With r²SCAN, we obtain for orthorhombic Fe7Ni (space group #65) an average DOS within approximately ±0.2 eV of the Fermi level of 0.724 states/eV per atom, a spin polarization near the Fermi level of -60.50 % and a maximum local spin moment of 2.716 Bohr magnetons.

Calculations on hexagonal Cr4NiGaC2 (space group #187) with GGA-PBEsol yield an average DOS within approximately ±0.2 eV of the Fermi level of 1.016 states/eV per atom.

Calculations on orthorhombic La4PdAg3 (space group #25) (under biaxial strain of +0.75% in the (001) plane) with TASK yield an average DOS within approximately ±0.2 eV of the Fermi level of 0.745 states/eV per atom.

Calculations on tetragonal Co2NbGe2 (space group #139) with rev-vdW-DF2 yield an average DOS within approximately ±0.2 eV of the Fermi level of 0.635 states/eV per atom.

Calculations on orthorhombic Sn3Ge2 (space group #44) (-0.5% [001] uniaxial strain) with GGA-PBEsol yield an average DOS within approximately ±0.2 eV of the Fermi level of 0.089 states/eV per atom, an elastic strain energy of 0.142 meV atom⁻¹ and a uniaxial normal stress (compression negative) of -0.246 GPa.

Calculations on YSc2S3 (space group P-3m1) with mTASK yield an average DOS within approximately ±0.2 eV of the Fermi level of 0.448 states/eV per atom.

With r²SCAN, we obtain for monoclinic Zr2CoSi2 (space group #12) (-1.5% [001] uniaxial strain) an average DOS within approximately ±0.2 eV of the Fermi level of 0.666 states/eV per atom, an elastic strain energy of 2.940 meV atom⁻¹ and a uniaxial normal stress (compression negative) of -3.932 GPa.

Calculations on BaLaPd2As2 (space group P-3m1) with DFT-LDA yield an average DOS within approximately ±0.2 eV of the Fermi level of 0.290 states/eV per atom.